First-principles data

Calculations on MnCr2GeSe6 (R3) with DFT (r2SCAN) yield a density of states within about 0.2 eV of the Fermi level of 0.388 states/eV per atom, a spin polarisation near the Fermi level of 37.39 % and a largest spin moment on one atom of 4.015 μB.
With DFT-PBEsol, we obtain for trigonal Cd3ZnS3Te (#156) (-1% strain applied along the [11-20] axis) an energy relative to the unstrained cell of 0.327 meV/atom and a uniaxial stress, positive in tension of -0.416 GPa.
With DFT-PBEsol, we obtain for rhombohedral RuGaF6 (#148) a volume of 12.0 Å³ per atom.
Calculations on tetragonal Pd5PbSb (#123) with DFT-PBEsol yield a computed band gap of 0.00 eV.
Calculations on monoclinic Pb3SnS4 (#15) (-1% strain applied along the [001] axis) with DFT-PBEsol yield an energy relative to the unstrained cell of 0.506 meV/atom and a uniaxial stress, positive in tension of -0.591 GPa.
Calculations on monoclinic K2Se5 (#12) with hybrid DFT (HSE06) yield a shortest distance from Se to its first shell of neighbours of 2.351 Å and a longest distance from Se to its first shell of neighbours of 2.664 Å.
Calculations on trigonal Hf2Nb3MoC4 (#156) with hybrid DFT (HSE06) yield a computed band gap of 0.00 eV.
Calculations on Cr2CuN (Pmmn) with DFT-PBEsol yield a density of 7.610 g/cm³, a mean distance to the nearest neighbour of 2.041 Å, a lattice constant a of 2.653 Å, a lattice constant b of 3.811 Å, a lattice constant c of 7.837 Å and a mean distance from the Cu site to its 12 nearest neighbours of 2.615 Å.